G₀W₀@r2SCAN + r2SCAN relaxation energies gives Ni incorporated on the Nb sublattice in rhombohedral LiNbO$_{3}$ [R3c] (remark: less sure for a partly filled d or f shell; a charge may not be stable; the host's gap is unsure; not converged with the cell's size; not checked against measurements) a (−1/−2) level relative to the valence band maximum of 2.34 eV.
HISS predicts that N incorporated on the O sublattice in ordered Hf$_{0.5}$Zr$_{0.5}$O$_{2}$ [Pc] (on the O sublattice with 2 Hf and 2 Zr neighbours, average bond length 2.19 Å, total magnetization 0 μB for q = +5 and 1 μB for q = +4, in a metastable structure at q = +5) (remark: it has rearranged away from the named sites; one charge is never the lowest (negative U); an unsure charge correction; a lower structure may be missing; the host itself traps this carrier about as well; this method missed its lab check) has a (+5/+4) level relative to the valence band maximum of 0.64 eV and a (+5/+4) level's depth below the conduction band minimum of 5.85 eV.
DFT-HSE06 predicts that Be on Mo's site in 2H-MoTe2 [P63/mmc] (remark: not converged with the cell's size; a charge may not be stable) has a (+1/0) level relative to the valence band maximum of 0.08 eV and a (+1/0) level's depth below the conduction band minimum of 1.13 eV.
DFT-r2SCAN gives B on C's site next to Mg on Si's site in 4H-SiC [P63mc] (in its lowest form at each charge) (remark: the pair may not be bound; one charge would lose its carrier to a band; not checked against measurements) a (−2/−3) level relative to the valence band maximum of 2.64 eV, a pressure coefficient of the (-2/-3) transition level relative to the valence band maximum of 5 meV/GPa and a rate of change with pressure of E$_{C}$ − E$_{T}$ for the (-2/-3) level of -2 meV/GPa.
DD-RSH-CAM predicts that Ir incorporated on the In sublattice in ordered In$_{0.125}$Al$_{0.875}$N [Cm] (ordered alloy) (remark: spin-orbit coupling matters here, and is left out; less sure for a partly filled d or f shell) has a (−1/−2) level relative to the valence band maximum of 4.82 eV and a (−1/−2) level's depth below the conduction band minimum of 0.40 eV.
HSE06 on r2SCAN geometries gives an additional lanthanum atom in the amorphous HfSiO$_{4}$ matrix (mean over the most stable site of each cell) (remark: not checked against measurements; a learned potential made the glass; charge or spin leaves the guest in some cells; a charge between them is left out, as it didn't stay on the guest) a (+3/+1) level relative to the valence band maximum of 4.14 eV.
HISS gives Re incorporated on the Ti sublattice in tetragonal SrTiO$_{3}$ [I4/mcm] (net spin moment: 2 μB for charge +1, 3 μB for charge 0) (remark: depends on the cell's size; may include a distortion of the host itself; this method missed its lab check) a (+1/0) level relative to the valence band maximum of 2.84 eV and a (+1/0) level's depth below the conduction band minimum of 1.22 eV.
DFT-HSE06 predicts that Cu incorporated on the Al sublattice in ordered Ga$_{0.5}$Al$_{0.5}$Sb [P-4m2] (ordered alloy) (remark: spin-orbit coupling matters here, and is left out; may be too deep; less sure for a partly filled d or f shell; this method missed its lab check) has a (−1/−2) level relative to the valence band maximum of 0.47 eV and a (−1/−2) level's depth below the conduction band minimum of 0.62 eV.
dielectric-dependent range-separated hybrid r2SCAN gives Zr-substitutional Mn in freestanding ML 1T-ZrSe$_{2}$ (remark: the defect holds the carrier little better than the perfect sheet does; such values missed their lab check) a (+2/0) level relative to the valence band maximum of -0.14 eV, a (+2/0) level's depth below the conduction band minimum of 1.96 eV and an ε(+2/0) − E$_{vac}$ of -6.64 eV.
DD-r2SCAN predicts that Fe incorporated on the Ga sublattice complexed with Mg incorporated on the Ga sublattice in wurtzite GaN [P6$_{3}$mc] (global-minimum configuration found for each charge state) (remark: not checked against measurements) has a (0/−1) level relative to the valence band maximum of 0.76 eV, a pressure coefficient of the (0/-1) transition level relative to the valence band maximum of 6 meV/GPa and a rate of change with pressure of E$_{C}$ − E$_{T}$ for the (0/-1) level of 31 meV/GPa.
DD-RSH-CAM gives Bi incorporated on the Zn sublattice in ordered Mg$_{0.125}$Zn$_{0.875}$Se [F-43m] (chemically ordered alloy, 4b site, 4 Se neighbors, mean bond length 2.47 Å) (remark: spin-orbit coupling matters here, and is left out; a lower state may be missing) a (+1/0) level relative to the valence band maximum of 2.45 eV, a (+1/0) level's depth below the conduction band minimum of 0.75 eV, a (0/−1) level relative to the valence band maximum of 3.05 eV and a (0/−1) level's depth below the conduction band minimum of 0.16 eV.
r2SCAN+rVV10 on r2SCAN geometries gives an additional ruthenium atom in the amorphous Y$_{2}$O$_{3}$ matrix (mean over the most stable site of each cell) (remark: not checked against measurements; a learned potential made the glass) a (+4/+3) level relative to the valence band maximum of 0.83 eV, a (+3/+2) level relative to the valence band maximum of 1.48 eV and a (+2/0) level relative to the valence band maximum of 2.56 eV.
G₀W₀@r2SCAN + r2SCAN relaxation energies predicts that Si incorporated on the O sublattice in rhombohedral LaAlO$_{3}$ [R-3c] (remark: r2SCAN misplaces the host's 4f levels; an unsure finite-size correction; the host's gap may be too narrow; not converged with the cell's size; not checked against measurements) has a (+6/+4) level relative to the valence band maximum of 2.77 eV.
HISS gives N at an interstitial site complexed with O at an interstitial site in c-Si (net spin moment: 1 μB for charge 0, 0 μB for charge -1) (remark: one charge is never the lowest (negative U); this method missed its lab check) a (0/−1) level relative to the valence band maximum of 1.36 eV and a (0/−1) level's depth below the conduction band minimum of 0.07 eV.
DFT-r2SCAN gives an extra Ni atom in amorphous As2Se3 (mean over cells' lowest sites) (remark: not checked against measurements; a learned potential made the glass; the guest binds to a flaw of the glass in some cells; charge or spin leaves the guest in some cells; inside a band) a (+3/+2) level relative to the valence band maximum of -0.13 eV.
DFT-r2SCAN predicts that Ca incorporated on the Al sublattice complexed with Zr incorporated on the Al sublattice in wurtzite AlN [P6$_{3}$mc] (global-minimum configuration found for each charge state) (remark: not checked against measurements) has a (0/−1) level relative to the valence band maximum of 4.51 eV, a pressure coefficient of the (0/-1) transition level relative to the valence band maximum of 9 meV/GPa and a rate of change with pressure of E$_{C}$ − E$_{T}$ for the (0/-1) level of 33 meV/GPa.